DFT results

LaMg2Sb2 [P-3m1] by r²SCAN+rVV10 => shear modulus 28 GPa, Young's modulus 73 GPa
PbAu5 [P6/mmm] by DFT-PBEsol => shear modulus 25 GPa, Young's modulus 70 GPa
KNaTaWO6 [R-3m] by DFT-r2SCAN => shear modulus 127 GPa, Young's modulus 319 GPa
CsIO3 [I4cm] by DFT-r2SCAN => shear modulus 15 GPa, Young's modulus 36 GPa